Simulation summary

We ran PBE on La incorporated on the Hf sublattice (La_Hf) (site 3 of 3) in trigonal HfSiC2 in P3m1, #156 (1/12 substitution) (remark: doubtful: it includes the strain energy of another functional's geometry) and found that its ΔE_sub is 2.74 eV.

When Y substituting for Sr in SrAl2Si2 in P-3m1 (1 in 6) is calculated with PBE, the ΔE_sub is -0.27 eV.

We ran PBEsol on Sb incorporated on the Ti sublattice (Sb_Ti) in cubic Ba2SnTiO6 in Fm-3m, #225 (1/4 substitution) and found that its ΔE_sub is 6.19 eV.

When C incorporated on the N sublattice (C_N) in cubic cuprous nitride in Pm-3m, #221 (1/8 substitution) is calculated with PBE (remark: doubtful: it includes the strain energy of another functional's geometry), the ΔE_sub is 1.29 eV.

When P incorporated on the Se sublattice (P_Se) (next to 2 Sn and 1 Ta) in monoclinic TaSnS2Se2 in Pm, #6 (1/8 substitution) is calculated with r2SCAN+D3(BJ), the ΔE_sub is 1.38 eV.

We ran r²SCAN on Sn incorporated on the Al sublattice (Sn_Al) in rhombohedral ScGa2AlO6 in R3, #146 (1/4 substitution) and found that its ΔE_sub is 6.65 eV.

We ran MACE-MPA-0 (machine-learned potential) on S incorporated on the N sublattice (S_N) in rhombohedral Al6C3N2 in R-3m, #166 (1/6 substitution) and found that its ΔE_sub is 0.75 eV.

When Pb substituting for Al in InAlO3 in R32 (1 in 8) is calculated with PBE, the ΔE_sub is 6.16 eV.

When Cd substituting for Al (next to 8 Al and 4 Ga) in GaAl in Pm (1 in 16) is calculated with PW91 (remark: doubtful: it includes the strain energy of another functional's geometry), the ΔE_sub is 0.39 eV.

When Ga incorporated on the Ge sublattice (Ga_Ge) (next to 1 Mo, 5 Si and 4 W) in monoclinic W2MoGe2Si4 in Cm, #8 (1/6 substitution) is calculated with PET-OMat-S (machine-learned potential), the ΔE_sub is -0.11 eV.

When O substituting for N (next to 3 Si) in Ge3Si3N8 in R3 (1 in 16) is calculated with PW91 (remark: doubtful: it includes the strain energy of another functional's geometry), the ΔE_sub is 0.64 eV.

We ran rVV10 on I incorporated on the Te sublattice (I_Te) in rhombohedral BiSbSe2Te in R3m, #160 (1/7 substitution) and found that its ΔE_sub is -0.38 eV.

When Sb incorporated on the Si sublattice (Sb_Si) in MnP-type nickel monosilicide in Pnma, #62 (1/16 substitution) is calculated with MACE-MPA-0 (machine-learned potential), the ΔE_sub is 1.31 eV.

We ran PBE on Cd substituting for In (site 1 of 3) in Au2In3Sb in R3m (1 in 12) (remark: doubtful: it includes the strain energy of another functional's geometry) and found that its ΔE_sub is -0.02 eV.

We ran r²SCAN on As incorporated on the Si sublattice (As_Si) (next to 2 Si, 3 Ti and 4 Zr) in orthorhombic ZrTiSi2 in Pmc2_1, #26 (1/16 substitution) and found that its ΔE_sub is 0.19 eV.

When Se incorporated on the Bi sublattice (Se_Bi) (next to 2 Li and 9 Na) in hexagonal Na3Li3Bi2 in P-6m2, #187 (1/6 substitution) is calculated with PBE, the ΔE_sub is -1.13 eV.

We ran LDA on Si incorporated on the As sublattice (Si_As) in cubic silver tetrathioarsenate in P-43m, #215 (1/4 substitution) (remark: doubtful: it includes the strain energy of another functional's geometry) and found that its ΔE_sub is -2.15 eV.

When Zn incorporated on the In sublattice (Zn_In) (next to 1 As and 3 P) in monoclinic In2B2AsP3 in Pm, #6 (1/8 substitution) is calculated with PET-MAD-S 1.6 (machine-learned potential), the ΔE_sub is -0.48 eV.

When Te substituting for I (3-fold site) in Cr5P4I4 in P3m1 (1 in 8) is calculated with MACE-MPA-0 (machine-learned potential), the ΔE_sub is 0.34 eV.

When Sb incorporated on the Te sublattice (Sb_Te) in trigonal Ti3Se4Te2 in P-3m1, #164 (1/8 substitution) is calculated with PBEsol (remark: doubtful: it includes the strain energy of another functional's geometry), the ΔE_sub is 0.87 eV.

We ran PET-OMat-S (machine-learned potential) on Cd incorporated on the Ga sublattice (Cd_Ga) (site 1 of 6) in trigonal Ga2PAs in P3m1, #156 (1/18 substitution) and found that its ΔE_sub is 1.02 eV.

When Mn incorporated on the Sc sublattice (Mn_Sc) in rhombohedral bismuth scandium oxide in R3c, #161 (1/6 substitution) is calculated with PBE, the ΔE_sub is 4.96 eV.

When Ta incorporated on the W sublattice (Ta_W) (site 3 of 4) in trigonal W4SSe7 in P3m1, #156 (1/12 substitution) is calculated with PBE+D3(BJ), the ΔE_sub is -0.86 eV.

We ran LDA on Sb incorporated on the Se sublattice (Sb_Se) in trigonal HfSn2S5Se in P3m1, #156 (1/4 substitution) (remark: doubtful: it includes the strain energy of another functional's geometry) and found that its ΔE_sub is 1.32 eV.